Computed values

1. polar α-In2Se3-type monolayer Al2Te3 covered with a monolayer of InSe, 1×1 on 1×1 unit cells, polar layer strained to match, value with its dipole toward InSe minus value with it pointing away: rev-vdW-DF2 with spin-orbit coupling (remark: not checked against measurements; rough, as the gap is nearly or fully closed) variation of the average electric potential at the InSe atomic positions, measured from the corresponding polar-layer average 1.005 V
2. monolayer InSe on a polar monolayer of α-In2Se3-type Ga2Te3, 1×1 on 1×1 cells, the polar layer strained to fit, as the polar layer's dipole switches from away from InSe to toward it: rev-vdW-DF2 with spin-orbit coupling (remark: not checked against measurements; rough, as the gap is nearly or fully closed) variation of the average electric potential at the InSe atomic positions, measured from the corresponding polar-layer average 0.440 V